DFT results

- theta-aluminium oxide (C2/m), aluminum vacancy defect (Vac_Al), Al sublattice position coordinated by 4 O atoms, mean separation 1.77 Å, total spin magnetization 1 μB (charge state -2), 0 μB (charge state -3): HSE06 (remark: an unsure charge correction; such values missed their lab check) structural relaxation energy of the q = -2 state from the atomic positions of the q = -3 state 1.38 eV, Huang–Rhys factor S for relaxation in charge state -2 from the geometry of charge state -3 20, effective phonon frequency ħΩ for charge state -2 in the -2/-3 configuration coordinate diagram 60 meV, structural relaxation energy of the q = -3 state from the atomic positions of the q = -2 state 1.50 eV, Huang–Rhys factor S for relaxation in charge state -3 from the geometry of charge state -2 21, effective phonon frequency ħΩ for charge state -3 in the -2/-3 configuration coordinate diagram 65 meV
- hafnium zirconate (Pc), hafnium vacancy defect (Vac_Hf), μ_tot(q = -3) = 1 μB, μ_tot(q = -4) = 0 μB: DD-r2SCAN (remark: one charge is never the lowest (negative U); such values missed their lab check) structural relaxation energy of the q = -3 state from the atomic positions of the q = -4 state 1.49 eV, Huang–Rhys factor S for relaxation in charge state -3 from the geometry of charge state -4 42, effective phonon frequency ħΩ for charge state -3 in the -3/-4 configuration coordinate diagram 32 meV, structural relaxation energy of the q = -4 state from the atomic positions of the q = -3 state 1.75 eV, Huang–Rhys factor S for relaxation in charge state -4 from the geometry of charge state -3 47, effective phonon frequency ħΩ for charge state -4 in the -3/-4 configuration coordinate diagram 34 meV